Simulation summary

r2SCAN+rVV10 predicts that the reaction HfCp(NMe2)3 → C11H22HfN3* + H* (by C-H scission; HfCp(NMe2)3 = (cyclopentadienyl)tris(dimethylamido)hafnium) at a full inhibitor layer of aniline (bound by aniline → C6H6N* + ½ H2; 1.9 per nm²), less one molecule per cell, on clean (0001) facet of Ru (supercell area of 1.57 nm²) has a r‡(C–H) for the reacting atoms of 1.45 Å, a r‡(H–Ru) for the reacting atoms of 1.65 Å and a r‡(C–Ru) for the reacting atoms of 2.31 Å.
r2SCAN+rVV10 predicts that the reaction Mo(PhEt)2 → C16H19Mo* + H* (by C-H scission; Mo(PhEt)2 = bis(ethylbenzene)molybdenum) at a full inhibitor layer of butanethiol (bound by BuSH → C4H9* + S* + ½ H2; 2.7 per nm²), less one molecule per cell, on clean (110) facet of W (supercell area of 1.48 nm²) has a r‡(C–H) for the reacting atoms of 1.41 Å, a r‡(H–W) for the reacting atoms of 1.88 Å and a r‡(C–W) for the reacting atoms of 2.31 Å.
r2SCAN+rVV10 predicts that the reaction Ru(EtCp)2 → C14H17Ru* + H* (by C-H scission; Ru(EtCp)2 = bis(ethylcyclopentadienyl)ruthenium) at a full inhibitor layer of 3-hexyne (bound by hexyne → C6H9* + ½ H2; 3.3 per nm²), less one molecule per cell, on clean (110) facet of Mo (supercell area of 1.54 nm²) has a r‡(C–H) for the reacting atoms of 1.52 Å, a r‡(H–Mo) for the reacting atoms of 1.89 Å and a r‡(C–Mo) for the reacting atoms of 2.84 Å.